Simulation summary

Sn(NMe2)4 adsorbed on bare cubic TaN(100), distorted (0.65 intact molecules per nm²) was studied in rev-vdW-DF2 (remark: the thin slab distorts; the surface is metastable, as it has a lower form; at best metastable, as a reacted form is lower in r2SCAN+rVV10), where its closest bonding distance of adsorbate N to surface Ta equals 2.29 Å.